When an interface-adjacent H interstitial in the Al₂O₃/GaN(0001) heterostructure (5.1 Å inside GaN from interface 2, where its N face (000-1) meets Al₂O₃, charge +1 geometry bonded to 1 N, charge -1 geometry bonded to 3 Ga) is calculated with TASK (remark: one site in one model; shallow levels aren't counted), the equilibrium charge state with EF = E_VBM of GaN is 1 e and the stable charge state for the Fermi level at the GaN conduction band minimum is -1 e.
When near-interfacial oxygen vacancy in the SiO₂/GaN(1-100) system (a-SiO₂ side, 0.7 Å from interface 2, local coordination 1 Ga + 1 Si) is calculated with DFT-HSE06 (remark: one site in one model; shallow levels aren't counted), the equilibrium charge state with EF = E_VBM of GaN is 2 e and the stable charge state for the Fermi level at the GaN conduction band minimum is 0.00 e.